Calculations on the band of the Si-O stretch of O bonded to Ru and Si (mixed with the Si-O stretch of OH bonded to Si; one mode per cell) at the reacting site before the step O-H* + O-Ru(EtCp)* → (O)2Ru* + EtCpH (earlier: Ru(EtCp)(dmpd) binds at O-H and loses dmpd as Hdmpd; dmpd = 2,4-dimethylpentadienyl) on amorphous SiO₂ surface carrying 4.1 × 10¹⁴ OH/cm² (1.5 nm² cell) with r2SCAN+rVV10 (remark: one small patch, and a learned potential made the glass) yield a mean length of the bonds involved in the stretch of 1.588 Å, a bond-projected interatomic force constant in Cartesian coordinates of 31.8 eV/Å² and a relative contribution of the named vibration to the band of 64 %.

With rev-vdW-DF2, we obtain for the band of the antisymmetric W-F stretch of F bonded to W (one mode per cell) at the reacting site after the step WF6 → WF5* + F* on Ru(0001), with a quarter layer of O in hcp hollows (2×2) (1.0 nm² cell) (remark: the product may have lower forms) a mean length of the bonds involved in the stretch of 1.847 Å.